Calculated properties

## rhombohedral Al1 In1 S3 in R3c
DFT-r2SCAN results
formation energy: -1.0 eV per atom

## orthorhombic ordered Ta0.75Nb0.25P in Imm2
DFT-HSE06 results
remark: doubtful: it includes the strain energy of another functional's geometry
formation energy: -1.1 eV per atom

## tetragonal Co5 Rh4 in I4/mmm
rMS-RPBEl results
remark: doubtful: it includes the strain energy of another functional's geometry
formation energy: 0.0 eV per atom

## Sn2Te2Se in R-3m, sheet, 1 layer
DFT-HSE06 results
remark: doubtful: it includes the strain energy of another functional's geometry
formation energy: -0.2 eV per atom

## monoclinic Cu1 Sc4 Te1 in P21/m
PET-OMAD-S (machine-learned potential) results
formation energy: -0.5 eV per atom

## tetragonal Au4 In2 Sb1 Sn1 in I4/mmm
DFT-PBEsol results
formation energy: -0.1 eV per atom

## hexagonal Ge3 O9 Pb1 Si1 in P-6c2
BEEF-vdW results
remark: doubtful: it includes the strain energy of another functional's geometry
formation energy: -1.8 eV per atom

## monoclinic ordered BiPTe0.25S0.75 in Pm
DFT-PBEsol results
formation energy: -0.1 eV per atom